Calculated properties

crystal	space group	system	functional	result
NaBa₃BiO₆	R3̄c	sodium-site cadmium (Cd_Na), on 1 of 4 sublattice sites	r2SCAN	length of lattice vector a 10.47 Å; c 12.14 Å; average bond length at the dopant site (6 nearest neighbors) 2.408 Å; relative change in volume per atom 0.857 %
Ba₂Cu₂SSe₂	C2/m	-	HSE06	length of lattice vector a 12.39 Å; cell length b 4.204 Å; c 7.770 Å